Relaxed structures from a DFT study of Si on Ga's site next to Si on Ga's site in GaP (F-43m)

They can include metastable forms and reference structures, such as a clean host or a free molecule. Learned potentials proposed many of the starting structures, and made any amorphous part.

A periodic cell (Ga126P128Si2, charge +2), relaxed in DD-r2SCAN (10.7% exact exchange):
256
Lattice="-10.8878 10.8878 10.8878 10.8878 -10.8878 10.8878 10.8878 10.8878 -10.8878" pbc="T T T"
Ga 10.853 8.171 -8.167
Ga 8.165 10.859 -8.155
P 6.8 6.801 -6.799
P 12.243 6.824 -6.825
P 9.525 9.527 -6.791
P 6.819 12.248 -6.816
Ga 10.881 5.454 -5.453
Ga 5.437 5.437 -5.437
Ga 8.156 8.158 -5.431
Ga 5.449 10.883 -5.447
P 6.801 4.081 -4.08
P 12.245 4.092 -4.09
P 9.525 6.804 -4.08
P 6.801 9.525 -4.079
P 4.089 12.248 -4.089
Ga 5.447 2.72 -2.716
Ga 10.883 2.727 -2.727
Ga 8.163 5.441 -2.719
Ga 13.613 5.442 -2.728
Ga 5.437 8.161 -2.719
Ga 10.889 8.162 -2.718
Ga 2.725 10.888 -2.726
Ga 8.165 10.887 -2.718
Ga 5.443 13.611 -2.725
P 6.81 1.364 -1.359
P 12.243 1.364 -1.362
P 4.07 4.071 -1.359
P 9.526 4.084 -1.361
P 14.983 4.071 -1.363
P 1.362 6.813 -1.36
P 6.798 6.799 -1.361
P 12.254 6.799 -1.361
P 4.083 9.528 -1.361
P 9.526 9.524 -1.361
P 1.363 12.247 -1.362
P 6.803 12.251 -1.362
P 4.078 14.974 -1.362
P 1.326 1.323 -1.317
Ga 5.459 0.002 0.001
Ga 10.883 -0.001 0.001
Ga 2.731 2.732 0.037
Ga 8.17 2.727 0.006
Ga 13.606 2.72 -0.006
Ga 5.439 5.442 0.007
Ga 10.89 5.441 -0.002
Ga 0.007 5.468 0.008
Ga 2.726 8.173 0.005
Ga 8.163 8.162 -0.003
Ga 0.003 10.889 0.004
Ga 5.443 10.89 -0.003
Ga 2.719 13.608 -0.004
P -1.318 1.323 1.327
P 14.982 1.36 1.346
P 17.708 4.054 1.345
P 1.296 20.462 1.297
P 6.808 -1.361 1.361
P 12.244 -1.363 1.364
P 17.681 -1.364 1.372
P 4.095 1.364 1.363
P 9.527 1.363 1.363
P 1.365 4.099 1.366
P 6.807 4.092 1.369
P 12.252 4.081 1.358
P -1.361 6.813 1.363
P 4.087 6.812 1.366
P 9.527 6.804 1.359
P 1.369 9.53 1.37
P 6.804 9.527 1.357
P -1.364 12.247 1.364
P 4.082 12.249 1.359
P 1.358 14.97 1.359
Ga 5.44 -2.715 2.714
Ga 10.884 -2.727 2.729
Ga 16.314 -2.737 2.739
Ga 2.714 0.035 2.715
Ga 8.169 0.002 2.723
Ga 13.612 -0.005 2.716
Ga 0.036 2.732 2.732
Ga 5.455 2.733 2.733
Ga 10.89 2.723 2.722
Ga 16.335 2.715 2.718
Ga 13.616 5.437 2.716
Ga 2.733 5.459 2.734
Ga 8.172 5.454 2.732
Ga 0.004 8.173 2.727
Ga 5.451 8.173 2.726
Ga 10.896 8.158 2.71
Ga -2.727 10.888 2.726
Ga 2.732 10.893 2.733
Ga 8.165 10.89 2.706
Ga -0.005 13.608 2.72
Ga 5.433 13.621 2.711
Ga 2.713 16.337 2.714
P 6.799 -4.076 4.078
P 12.244 -4.092 4.092
P 4.06 -1.358 4.061
P 9.527 -1.36 4.083
P 14.967 -1.362 4.087
P 1.362 1.364 4.096
P 6.806 1.361 4.084
P 12.254 1.361 4.077
P -1.36 4.071 4.071
P 4.088 4.091 4.089
P 9.528 4.086 4.087
P 14.977 4.078 4.076
P 1.365 6.812 4.088
P 6.809 6.824 4.103
P 12.252 6.801 4.078
P -1.362 9.528 4.084
P 4.105 9.53 4.106
P 9.528 9.527 4.069
P -4.09 12.248 4.09
P 1.359 12.249 4.083
P 6.802 12.252 4.071
P -1.363 14.974 4.079
P 4.076 14.979 4.077
Ga 5.431 -5.429 5.432
Ga 2.713 -2.715 5.441
Ga 8.161 -2.714 5.44
Ga 13.604 -2.726 5.45
Ga 5.432 0.005 5.433
Ga 10.891 0 5.44
Ga -2.717 2.719 5.448
Ga 8.169 2.72 5.446
Ga 13.615 2.717 5.438
Ga -5.438 5.437 5.438
Ga 0.006 5.442 5.44
Ga 10.899 5.439 5.442
Ga -2.72 8.161 5.438
Ga 8.199 8.171 5.446
Ga -0.004 10.89 5.444
Ga 10.887 10.859 5.433
Ga -2.726 13.611 5.444
Ga 2.71 13.621 5.434
Ga 8.128 13.62 5.435
Ga 10.879 -5.449 5.455
Ga 0 0.002 5.46
Ga 2.732 2.733 5.456
Ga 5.452 5.449 5.453
Ga 2.725 8.173 5.452
Ga -5.448 10.883 5.45
Ga 5.451 10.923 5.452
P 6.8 -6.789 6.801
P 4.077 -4.076 6.8
P 9.525 -4.075 6.803
P 14.961 -4.092 6.809
P 1.36 -1.361 6.809
P 6.795 -1.357 6.796
P 12.249 -1.359 6.805
P -1.36 1.364 6.811
P 4.083 1.362 6.807
P 9.528 1.359 6.803
P -4.081 4.081 6.802
P 1.368 4.092 6.808
P 6.807 4.082 6.808
P 12.251 4.078 6.803
P -6.8 6.801 6.801
P -1.362 6.799 6.799
P 4.102 6.824 6.81
P 9.529 6.807 6.817
P -4.08 9.525 6.802
P 1.356 9.527 6.805
P -6.817 12.248 6.82
P 9.482 12.211 6.84
P -1.363 12.251 6.804
P 4.07 12.252 6.803
P 6.868 9.574 6.869
Ga 10.917 8.16 8.137
Ga 5.434 13.62 8.129
Ga 10.858 -8.164 8.195
Ga 8.158 -5.42 8.159
Ga 13.598 -5.449 8.174
Ga 5.439 -2.714 8.162
Ga 10.886 -2.713 8.167
Ga 2.722 0.002 8.17
Ga 8.161 0.001 8.162
Ga 0.005 2.727 8.17
Ga 5.445 2.72 8.17
Ga 10.89 2.714 8.163
Ga -2.72 5.441 8.164
Ga 8.169 5.431 8.17
Ga 13.612 5.439 8.155
Ga 2.731 5.454 8.173
Ga -5.432 8.158 8.157
Ga -0.004 8.162 8.164
Ga 5.445 8.171 8.201
Ga -8.156 10.859 8.166
Ga -2.719 10.887 8.166
Ga 2.705 10.89 8.166
Si 8.172 10.919 8.173
P 9.526 -6.781 9.527
P 6.803 -4.075 9.526
P 4.082 -1.36 9.528
P 9.526 -1.356 9.527
P 1.362 1.363 9.528
P 6.802 1.359 9.529
P -1.362 4.084 9.527
P 4.086 4.086 9.529
P 9.526 4.075 9.527
P -4.081 6.804 9.526
P 1.358 6.804 9.528
P 6.816 6.806 9.53
P 12.236 6.807 9.525
P -6.792 9.527 9.526
P -1.362 9.523 9.527
P 4.068 9.527 9.529
P 9.526 9.606 9.527
P 6.839 12.211 9.483
Si 10.88 -10.857 10.881
Ga 8.194 -8.164 10.859
Ga 5.454 -5.449 10.88
Ga 2.728 -2.727 10.885
Ga 8.166 -2.713 10.887
Ga 0 -0.001 10.884
Ga 5.439 0 10.892
Ga -2.728 2.727 10.884
Ga 2.721 2.723 10.891
Ga 8.162 2.714 10.891
Ga -0.003 5.441 10.891
Ga 5.441 5.44 10.9
Ga 10.884 5.431 10.884
Ga -5.454 5.454 10.882
Ga -8.168 8.171 10.854
Ga -2.719 8.162 10.89
Ga 2.709 8.158 10.897
Ga 8.136 8.16 10.918
Ga 5.433 10.859 10.888
P 4.091 -4.092 12.245
P 1.363 -1.363 12.245
P 6.804 -1.359 12.25
P -1.364 1.364 12.243
P -4.091 4.092 12.246
P -6.825 6.824 12.244
P 9.524 6.806 12.237
P 4.076 1.361 12.255
P 1.357 4.081 12.252
P 6.802 4.078 12.252
P -1.362 6.799 12.255
P 4.077 6.801 12.253
Ga 8.173 -5.449 13.6
Ga 5.449 -2.726 13.605
Ga 2.715 -0.005 13.613
Ga -0.007 2.719 13.607
Ga 5.437 2.717 13.616
Ga -2.729 5.442 13.614
Ga 2.715 5.437 13.617
Ga 8.154 5.439 13.612
P 6.808 -4.092 14.962
P 4.086 -1.362 14.968
P 1.345 1.36 14.983
P -1.364 4.071 14.984
P 4.075 4.078 14.978
Ga 2.738 -2.737 16.315
Ga 2.717 2.715 16.336
P 1.371 -1.364 17.682
P 1.344 4.054 17.709

A periodic cell (Ga126P128Si2), relaxed in DD-r2SCAN (10.7% exact exchange):
256
Lattice="-10.8878 10.8878 10.8878 10.8878 -10.8878 10.8878 10.8878 10.8878 -10.8878" pbc="T T T"
Ga 8.172 10.863 -8.162
P 9.535 9.521 -6.807
Ga 13.603 8.167 -5.458
Ga 5.451 10.887 -5.45
Ga 5.445 5.441 -5.441
Ga 8.17 8.163 -5.445
P 6.802 4.079 -4.079
P 4.097 6.818 -4.084
P 9.529 6.803 -4.084
P 6.813 9.532 -4.086
P 12.247 9.524 -4.085
P 4.088 12.249 -4.087
P 4.084 17.687 -4.079
Ga 5.441 2.719 -2.717
Ga 10.892 2.729 -2.728
Ga 8.166 5.443 -2.721
Ga 13.621 5.435 -2.725
Ga 2.74 5.471 -2.717
Ga 5.454 8.175 -2.72
Ga 10.891 8.161 -2.721
Ga 2.727 10.888 -2.722
Ga 8.171 10.888 -2.719
Ga 5.449 13.606 -2.72
Ga 2.728 16.32 -2.719
P 6.805 1.362 -1.358
P 4.073 4.077 -1.36
P 9.529 4.084 -1.361
P 14.995 4.063 -1.367
P 1.365 6.817 -1.36
P 6.804 6.803 -1.36
P 12.256 6.798 -1.361
P 4.089 9.53 -1.359
P 9.527 9.521 -1.359
P 1.364 12.247 -1.361
P 6.808 12.247 -1.358
P 4.087 14.964 -1.358
P 1.369 17.678 -1.352
P 17.746 1.377 -1.328
Ga 5.444 0.001 0
Ga 2.736 2.719 0.033
Ga 8.166 2.724 0.001
Ga 13.618 2.716 -0.008
Ga 5.441 5.44 0.002
Ga 10.89 5.443 0.002
Ga 0.002 5.462 0.003
Ga 2.725 8.173 0.004
Ga 8.164 8.164 0.006
Ga 13.601 8.172 0.004
Ga 0 10.888 0.001
Ga 5.449 10.887 0.008
Ga 10.88 10.889 0.004
Ga 2.725 13.604 0.005
Ga 5.425 16.347 0.005
Ga 2.657 19.115 0.018
P 1.224 -1.207 1.225
P 14.995 1.356 1.342
P 4.048 17.722 1.349
P 4.087 1.353 1.372
P 9.528 1.358 1.356
P 1.361 4.089 1.362
P 6.805 4.083 1.362
P 12.256 4.077 1.356
P -1.361 6.817 1.365
P 4.082 6.805 1.359
P 9.528 6.802 1.365
P 1.363 9.532 1.364
P 6.806 9.524 1.369
P 12.238 9.529 1.369
P -1.362 12.247 1.365
P 4.086 12.247 1.367
P 9.519 12.251 1.365
P 1.362 14.966 1.363
P 6.793 14.978 1.366
P -1.353 17.678 1.37
Ga 10.891 -2.716 2.714
Ga 2.67 -0.018 2.671
Ga 8.164 -0.001 2.718
Ga 13.621 0 2.709
Ga 0.032 2.719 2.737
Ga 5.445 2.723 2.725
Ga 10.89 2.717 2.715
Ga 16.329 2.726 2.722
Ga 2.725 5.448 2.726
Ga 8.161 5.448 2.728
Ga 13.608 5.442 2.721
Ga -2.718 5.471 2.741
Ga 0.003 8.173 2.726
Ga 5.442 8.16 2.731
Ga 10.876 8.169 2.734
Ga -2.723 10.888 2.728
Ga 2.731 10.883 2.732
Ga 8.165 10.889 2.734
Ga 0.004 13.604 2.726
Ga 5.446 13.605 2.733
Ga -2.72 16.32 2.729
Ga 2.718 16.342 2.719
Ga 0.017 19.115 2.658
P 1.348 17.722 4.049
P 6.798 -4.08 4.079
P 12.249 -4.076 4.076
P 4.055 -1.355 4.056
P 9.527 -1.36 4.078
P 14.974 -1.361 4.08
P 1.371 1.353 4.088
P 6.803 1.358 4.08
P 12.257 1.359 4.075
P 17.702 1.361 4.068
P -1.361 4.077 4.074
P 4.082 4.081 4.083
P 9.525 4.073 4.074
P 14.968 4.082 4.085
P -4.085 6.818 4.098
P 1.358 6.805 4.083
P 6.806 6.807 4.089
P 12.244 6.8 4.082
P -1.36 9.53 4.09
P 4.088 9.523 4.089
P 9.505 9.514 4.1
P -4.088 12.249 4.089
P 1.366 12.247 4.087
P 6.789 12.227 4.098
P -1.359 14.964 4.088
P 4.079 14.975 4.08
P -4.08 17.687 4.085
Ga 5.439 -5.441 5.44
Ga 10.883 -5.429 5.435
Ga 8.159 -2.716 5.438
Ga 13.61 -2.72 5.443
Ga -0.001 0.001 5.445
Ga 5.424 -0.001 5.425
Ga 10.891 0 5.438
Ga -2.718 2.719 5.442
Ga 2.724 2.723 5.446
Ga 8.163 2.718 5.443
Ga 13.608 2.721 5.445
Ga -5.442 5.441 5.446
Ga 0.001 5.44 5.441
Ga 5.44 5.449 5.441
Ga 10.878 5.434 5.436
Ga 2.73 8.16 5.443
Ga 13.615 8.152 5.439
Ga -2.721 13.606 5.45
Ga 2.733 13.605 5.447
Ga 0.004 16.347 5.426
Ga -2.721 8.175 5.455
Ga 8.086 8.217 5.496
Ga 5.495 10.807 5.496
Ga -5.451 10.887 5.452
Ga 0.007 10.887 5.45
Ga 10.874 10.851 5.459
Ga 8.132 13.587 5.461
P 6.808 -6.795 6.809
P 12.283 -6.754 6.786
P 4.078 -4.08 6.799
P 9.524 -4.074 6.801
P 6.793 -1.356 6.794
P 12.251 -1.358 6.803
P -1.359 1.362 6.806
P 4.08 1.358 6.804
P 9.528 1.358 6.801
P -4.08 4.079 6.803
P 1.361 4.083 6.806
P 6.8 4.078 6.801
P 12.245 4.082 6.805
P -1.361 6.803 6.805
P 4.088 6.807 6.807
P 9.497 6.791 6.774
P -4.087 9.532 6.814
P 1.368 9.524 6.807
P 12.252 9.506 6.81
P -1.359 12.247 6.809
P 4.097 12.227 6.79
P 1.365 14.978 6.794
P 6.916 9.637 6.917
Ga 10.934 -8.092 8.147
Ga 10.916 8.076 8.112
Ga 5.495 8.217 8.087
Ga 5.46 13.587 8.133
Ga 8.17 -5.431 8.171
Ga 5.437 -2.716 8.16
Ga 10.887 -2.715 8.164
Ga 2.717 -0.001 8.165
Ga 8.159 0 8.16
Ga 0 2.724 8.167
Ga 5.442 2.718 8.164
Ga 10.889 2.717 8.165
Ga -2.722 5.443 8.167
Ga 2.727 5.448 8.162
Ga 8.164 5.434 8.165
Ga -5.446 8.163 8.171
Ga 0.005 8.164 8.165
Ga -8.163 10.863 8.173
Ga -2.72 10.888 8.172
Ga 2.733 10.889 8.166
Si 8.813 11.4 8.814
P 12.24 -9.511 9.521
P 9.533 -6.787 9.534
P 6.801 -4.074 9.525
P 4.077 -1.36 9.528
P 9.523 -1.357 9.524
P 1.355 1.358 9.529
P 6.8 1.358 9.529
P -1.362 4.084 9.53
P 4.073 4.073 9.526
P 9.524 4.073 9.525
P -4.085 6.803 9.53
P 1.364 6.802 9.529
P 6.773 6.791 9.498
P 9.534 9.395 9.535
P -6.808 9.521 9.536
P -1.36 9.521 9.528
P 4.099 9.514 9.506
P 1.364 12.251 9.52
Si 10.578 11.13 10.579
Ga 8.146 -8.092 10.935
Ga 5.434 -5.429 10.884
Ga 8.163 -2.715 10.888
Ga 5.437 0 10.892
Ga -2.729 2.729 10.893
Ga 2.714 2.717 10.891
Ga 8.164 2.717 10.889
Ga 0.001 5.443 10.891
Ga 5.435 5.434 10.879
Ga 10.885 5.428 10.886
Ga 8.111 8.076 10.917
Ga -2.722 8.161 10.892
Ga 2.733 8.169 10.877
Ga 0.003 10.889 10.881
Ga 5.458 10.851 10.875
P 9.52 -9.511 12.241
P 4.075 -4.076 12.25
P 6.804 4.082 12.246
P 4.081 6.8 12.245
P -4.085 9.524 12.248
P 1.368 9.529 12.239
P 6.786 -6.754 12.284
P 6.802 -1.358 12.252
P 4.074 1.359 12.258
P 1.355 4.077 12.257
P -1.362 6.798 12.257
P 6.809 9.506 12.253
Ga 5.442 -2.72 13.611
Ga 2.708 0 13.622
Ga -0.009 2.716 13.618
Ga 5.444 2.721 13.609
Ga -2.726 5.435 13.622
Ga 2.72 5.442 13.609
Ga -5.459 8.167 13.604
Ga 5.438 8.152 13.616
P 4.079 -1.361 14.974
P 1.341 1.356 14.996
P -1.368 4.063 14.996
P 4.084 4.082 14.969
Ga 2.721 2.726 16.33
P -1.329 1.377 17.747
P 4.067 1.361 17.703

A periodic cell (Ga126P128Si2, charge +2), relaxed in r2SCAN:
256
Lattice="-10.9039 10.9039 10.9039 10.9039 -10.9039 10.9039 10.9039 10.9039 -10.9039" pbc="T T T"
Ga 10.869 8.184 -8.18
Ga 8.177 10.875 -8.167
P 6.81 6.811 -6.809
P 12.261 6.834 -6.835
P 9.539 9.541 -6.801
P 6.829 12.266 -6.826
Ga 10.897 5.463 -5.461
Ga 5.457 10.898 -5.455
Ga 5.444 5.445 -5.445
Ga 8.168 8.17 -5.439
P 6.811 4.087 -4.086
P 12.263 4.098 -4.096
P 9.539 6.814 -4.086
P 6.811 9.539 -4.085
P 4.095 12.266 -4.095
Ga 5.454 2.723 -2.72
Ga 10.899 2.731 -2.731
Ga 8.175 5.449 -2.723
Ga 13.633 5.45 -2.733
Ga 5.445 8.172 -2.723
Ga 10.905 8.174 -2.723
Ga 2.729 10.904 -2.73
Ga 8.177 10.903 -2.722
Ga 5.452 13.631 -2.729
P 6.82 1.366 -1.361
P 12.26 1.366 -1.365
P 4.076 4.077 -1.36
P 9.54 4.09 -1.363
P 15.004 4.077 -1.365
P 1.364 6.823 -1.362
P 6.808 6.809 -1.363
P 12.272 6.809 -1.363
P 4.089 9.542 -1.363
P 9.54 9.537 -1.363
P 1.365 12.265 -1.365
P 6.813 12.269 -1.364
P 4.084 14.996 -1.364
P 1.328 1.325 -1.319
Ga 5.467 0.002 0.001
Ga 10.9 -0.001 0.001
Ga 2.735 2.736 0.038
Ga 8.182 2.731 0.006
Ga 13.626 2.723 -0.006
Ga 5.447 5.45 0.007
Ga 10.906 5.449 -0.002
Ga 0.007 5.476 0.008
Ga 2.73 8.185 0.005
Ga 8.175 8.174 -0.003
Ga 0.003 10.905 0.004
Ga 5.451 10.906 -0.003
Ga 2.723 13.629 -0.004
P -1.32 1.325 1.329
P 15.004 1.362 1.348
P 17.734 4.061 1.347
P 1.299 20.492 1.3
P 6.818 -1.363 1.363
P 12.262 -1.365 1.366
P 17.707 -1.366 1.374
P 4.101 1.366 1.365
P 9.541 1.365 1.365
P 1.367 4.105 1.368
P 6.817 4.098 1.371
P 12.27 4.087 1.36
P -1.363 6.823 1.365
P 4.093 6.822 1.368
P 9.541 6.814 1.361
P 1.371 9.545 1.372
P 6.814 9.541 1.359
P -1.365 12.265 1.366
P 4.088 12.267 1.361
P 1.36 14.992 1.361
Ga 5.448 -2.719 2.718
Ga 10.9 -2.732 2.733
Ga 16.338 -2.741 2.743
Ga 2.718 0.035 2.719
Ga 8.181 0.002 2.727
Ga 13.632 -0.005 2.72
Ga 0.037 2.736 2.736
Ga 5.463 2.737 2.737
Ga 10.906 2.727 2.726
Ga 16.359 2.719 2.722
Ga 13.636 5.445 2.719
Ga 2.738 5.467 2.739
Ga 8.184 5.463 2.736
Ga 0.004 8.185 2.731
Ga 5.459 8.185 2.73
Ga 10.913 8.17 2.714
Ga -2.731 10.904 2.73
Ga 2.736 10.909 2.737
Ga 8.177 10.906 2.71
Ga -0.005 13.629 2.724
Ga 5.44 13.641 2.715
Ga 2.717 16.361 2.717
P 6.809 -4.082 4.084
P 12.262 -4.098 4.099
P 4.066 -1.36 4.067
P 9.541 -1.362 4.089
P 14.989 -1.364 4.093
P 1.364 1.366 4.102
P 6.816 1.364 4.09
P 12.272 1.363 4.082
P -1.362 4.077 4.077
P 4.095 4.097 4.096
P 9.542 4.092 4.093
P 14.999 4.083 4.082
P 1.368 6.822 4.094
P 6.819 6.834 4.109
P 12.27 6.81 4.084
P -1.364 9.542 4.09
P 4.111 9.544 4.112
P 9.542 9.541 4.075
P -4.096 12.266 4.096
P 1.36 12.268 4.089
P 6.812 12.27 4.076
P -1.365 14.996 4.085
P 4.082 15.001 4.083
Ga 5.439 -5.437 5.44
Ga 2.717 -2.719 5.449
Ga 8.173 -2.719 5.448
Ga 5.44 0.005 5.441
Ga 10.907 0 5.448
Ga 13.635 2.721 5.446
Ga -5.446 5.445 5.445
Ga 0.006 5.45 5.448
Ga 10.915 5.448 5.45
Ga -2.724 8.172 5.446
Ga 10.903 10.875 5.441
Ga 2.714 13.641 5.441
Ga 8.14 13.64 5.443
Ga 10.895 -5.458 5.463
Ga 13.624 -2.73 5.458
Ga 0 0.002 5.468
Ga -2.721 2.723 5.455
Ga 2.736 2.737 5.464
Ga 8.181 2.725 5.454
Ga 5.46 5.457 5.461
Ga 2.729 8.185 5.46
Ga 8.212 8.184 5.454
Ga -5.456 10.898 5.458
Ga -0.004 10.906 5.452
Ga 5.459 10.939 5.46
Ga -2.73 13.631 5.452
P 6.81 -6.799 6.811
P 4.083 -4.082 6.81
P 9.539 -4.081 6.813
P 14.983 -4.098 6.819
P 1.362 -1.363 6.819
P 6.805 -1.359 6.806
P 12.267 -1.361 6.815
P -1.362 1.366 6.821
P 4.089 1.364 6.817
P 9.542 1.361 6.813
P -4.087 4.087 6.812
P 1.37 4.098 6.818
P 6.817 4.088 6.818
P 12.269 4.084 6.812
P -6.81 6.811 6.811
P -1.363 6.809 6.809
P 4.108 6.834 6.82
P 9.543 6.816 6.827
P -4.086 9.539 6.812
P 1.358 9.541 6.815
P 9.497 12.229 6.849
P -6.827 12.266 6.83
P -1.365 12.269 6.814
P 4.076 12.27 6.813
P 6.877 9.588 6.879
Ga 10.933 8.172 8.149
Ga 5.442 13.64 8.141
Ga 10.874 -8.176 8.207
Ga 13.618 -5.457 8.187
Ga 8.17 -5.428 8.171
Ga 5.447 -2.719 8.174
Ga 10.902 -2.717 8.179
Ga 2.726 0.002 8.182
Ga 8.173 0.001 8.174
Ga 0.005 2.731 8.183
Ga 5.453 2.725 8.182
Ga 10.906 2.719 8.175
Ga -2.724 5.449 8.176
Ga 8.181 5.439 8.182
Ga 13.631 5.448 8.166
Ga 2.735 5.463 8.185
Ga -5.44 8.17 8.169
Ga -0.004 8.174 8.176
Ga 5.453 8.183 8.213
Ga -8.168 10.875 8.178
Ga -2.723 10.903 8.178
Ga 2.709 10.906 8.178
Si 8.184 10.935 8.185
P 9.54 -6.791 9.541
P 6.812 -4.081 9.54
P 4.088 -1.362 9.542
P 9.54 -1.358 9.541
P 1.364 1.365 9.542
P 6.812 1.361 9.543
P -1.364 4.09 9.541
P 4.092 4.092 9.543
P 9.54 4.081 9.541
P -4.087 6.814 9.54
P 1.36 6.814 9.542
P 6.826 6.816 9.544
P 12.254 6.816 9.539
P -6.802 9.541 9.54
P -1.364 9.537 9.541
P 4.074 9.541 9.543
P 9.54 9.619 9.541
P 6.848 12.229 9.498
Si 10.896 -10.872 10.897
Ga 8.206 -8.176 10.875
Ga 5.462 -5.458 10.896
Ga 2.732 -2.732 10.901
Ga 8.178 -2.717 10.903
Ga 0 -0.001 10.901
Ga 5.447 0 10.908
Ga -2.732 2.731 10.9
Ga 2.725 2.727 10.907
Ga 8.174 2.719 10.907
Ga -0.003 5.449 10.907
Ga 5.449 5.448 10.916
Ga 10.9 5.439 10.9
Ga -5.462 5.463 10.898
Ga -8.181 8.184 10.87
Ga -2.724 8.174 10.906
Ga 2.713 8.17 10.914
Ga 8.148 8.172 10.934
Ga 5.441 10.875 10.904
P 4.098 -4.098 12.263
P 1.365 -1.365 12.263
P 6.814 -1.361 12.268
P -1.366 1.366 12.261
P 4.082 1.363 12.273
P -4.097 4.098 12.264
P 1.359 4.087 12.271
P 6.812 4.084 12.27
P -6.835 6.834 12.262
P -1.364 6.809 12.273
P 4.083 6.81 12.271
P 9.538 6.816 12.255
Ga 8.185 -5.457 13.619
Ga 5.457 -2.73 13.625
Ga 2.719 -0.005 13.633
Ga -0.007 2.723 13.627
Ga 5.445 2.721 13.636
Ga -2.734 5.45 13.634
Ga 2.718 5.445 13.637
Ga 8.165 5.448 13.632
P 6.818 -4.098 14.984
P 4.092 -1.364 14.99
P 1.347 1.362 15.005
P -1.366 4.077 15.005
P 4.081 4.083 15
Ga 2.742 -2.741 16.339
Ga 2.721 2.718 16.361
P 1.374 -1.366 17.708
P 1.346 4.06 17.735
